Computed values

formula, symmetry, system, theory, result, lab value
AuSrBaAs, F-43m, -, MS2, hole effective mass (harmonic mean over directions) 0.221 m_0, -
HfScLaBaO6, R3, -, SevenNet-0 (machine-learned potential), "single-crystal elastic constant C44 39.98 GPa; maximum zone-centre phonon frequency ω_max of the modelled cell 619.4 cm⁻¹; Hill-averaged Poisson ratio 0.329; speed of sound (longitudinal, polycrystalline) 5.224 km s⁻¹; vt (polycrystal) 2.639 km s⁻¹; Debye temperature derived from elastic moduli 353.3 K", -
Ca2FeO3, P-3m1, -, optB88-vdW, net magnetic moment μ 0.7 Bohr magnetons per atom, -
Ga3Zn3Mo, R-3m, -, PBEsol+DMFT, highest long-lived on-site d-electron moment in the paramagnetic (PM) phase 0.122 μ_B; largest instantaneous d-shell magnetic moment 1.731 μ_B; m*/m_band 1.059, -
NiFeMn2, Pmm2, -, DFT-LDA, formation energy per atom -0.1 eV atom⁻¹, -
Cd4SiGeO8, F-43m, constrained to the Zn4SiGeO8 lattice, HLE16, average electronic part of the relative permittivity 3.351; zero-frequency electronic refractive index (directional average) 1.831; extraordinary minus ordinary refractive index 0.000, -
Al2AgAuTi2, P-6m2, -, r²SCAN, volume 16 Å3/atom, -
C54-TiSi2, -, under uniaxial strain of +2.4% in the [001] direction, HSE, theoretical band-gap energy 0.0 eV, "unstrained TiSi2 (face-centred orthorhombic, Fddd): band gap 0 eV (a metal, no gap)"
Zn2Ag2MgSr, P-3m1, -, AM05, theoretical band-gap energy 0.0 eV, -
ULi2O4, I4/mmm, -, GGA-PBEsol, formation energy per atom -2.5 eV atom⁻¹, "ULi2O4 (Pnma): formation enthalpy -1968.2 kJ/mol (298.15 K, weighted average of two calorimetric cycles, solution calorimetry)"
Ga4TeS3Se2, Cm, -, WC, volume 27 Å3/atom, -
TiTlAuAg2S4, P-42m, -, vdW-DF3-opt2, maximum zone-centre phonon frequency ω_max of the modelled cell 384.2 cm⁻¹, -